First-principles data

[r2SCAN] Ti2FeAl [P4/mmm]: m(Ti) = -0.54 μ_B, m(Fe) = 1.92 μ_B